Computed values

Compound & Symmetry & Case & Method & Result \\
\hline
cobalt gallium germanide (Co$_{2}$GaGe) & Fm-3m & +3% biaxial strain in the (001) plane & TM & mean density of states in a window of roughly ±0.2 eV centred on E$_{F}$ 0.379 states/eV per atom; mean Fermi velocity ⟨v$_{F}$⟩ 5.102 10⁵ m/s; degree of spin polarisation around E$_{F}$ 32.50 %; largest local spin magnetic moment μ$_{spin}$ 0.718 Bohr magnetons; E$_{strain}$ 17.95 meV/atom; mean in-plane stress σ$_{∥}$ (positive = tensile) 7.862 GPa \\
PtTaSe$_{3}$Te & Cm & - & HSE06+D3(BJ) & mean density of states in a window of roughly ±0.2 eV centred on E$_{F}$ 0.394 states/eV per atom \\
intermetallic FePdCu$_{2}$ & P4mm & +2% uniaxial strain along [100], other dimensions held & DFT-PBEsol & mean density of states in a window of roughly ±0.2 eV centred on E$_{F}$ 0.615 states/eV per atom; mean Fermi velocity ⟨v$_{F}$⟩ 4.216 10⁵ m/s; degree of spin polarisation around E$_{F}$ -43.63 %; largest local spin magnetic moment μ$_{spin}$ 2.790 Bohr magnetons; E$_{strain}$ 4.180 meV/atom; σ (uniaxial, tension positive) 5.074 GPa \\
NbRu2Al & Fm-3m & +1% uniaxial strain along [111] & DFT (LDA) & mean density of states in a window of roughly ±0.2 eV centred on E$_{F}$ 0.080 states/eV per atom \\